compound, symmetry, system, functional, remark, formation energy [eV]
Ti2PtNiGe2, Pm, "neutral Pt vacancy (site 2 of 4), 48-atom cell, from the pure elements", HSE06, doubtful: it includes the strain energy of another functional's geometry, 3.44